[HSE06] wurtzite AlN [P63mc], C on N's site next to Ga on Al's site, charge 0, spin 1/2, about C1 symmetry, nucleus: N with 4 Al at 1.89 to 1.91 Å, 3.02 Å from the atom with the most spin: ¹⁴N Fermi contact hyperfine constant = 4.27 MHz, ¹⁴N anisotropic hyperfine constant b (A∥ = a + 2b) = 2.22 MHz, ¹⁴N quadrupole coupling constant e²qQ/h = -0.15 MHz, η_Q = 0.68, Voronoi spin population of the atom = 0.039 electrons, s-orbital spin population in the atom's PAW sphere = 0.002 electrons